[r²SCAN+rVV10] alpha-cristobalite SiO2 (101) surface carrying 4.9 × 10¹⁴ single silanols/cm², band of the Si-O stretch of OH bonded to Ru and Si (mixed with the bend of CH bonded to two C and Ru; one mode per cell) at the reacting site after the step O-H* + RuCp2 → O-Ru(C5H5)* + CpH, 1.6 nm² per periodic cell (remark: the product may have lower forms): bond length averaged over the stretching bonds = 1.660 Å, bond-parallel Cartesian force constant k∥ between the two bonded atoms = 21.0 eV/Å², assigned motion's contribution to the vibrational band = 45 %
[rev-vdW-DF2] otherwise H-terminated Si(110), band of the P-H stretch of PH2 bonded to Ge (2 modes per cell) at the reacting site after the step PH3(g) → PH2* + H* (at two bonded surface atoms (bare Ge and bare Ge)), 1.3 nm² per periodic cell (remark: the product may have lower forms): bond length averaged over the stretching bonds = 1.432 Å
[r²SCAN+rVV10] β-Si3N4(0001) (NH2: 6.0 nm⁻², NH: 6.0 nm⁻²), band of the Si-N stretch of NH2 bonded to Si (mixed with the antisymmetric Si-N stretch of NH bonded to two Si; 3 modes per cell) at the reacting site after the step N-H* + N-Hf(NH2)3* → (N)2Hf(NH2)2* + NH3 (earlier: HfCl4 binds at N-H and loses Cl as HCl, then NH3 replaces the grafted group's Cl with NH2, releasing HCl (three times)), 1.5 nm² per periodic cell (remark: the product may have lower forms): bond length averaged over the stretching bonds = 1.718 Å, bond-parallel Cartesian force constant k∥ between the two bonded atoms = 21.2 eV/Å²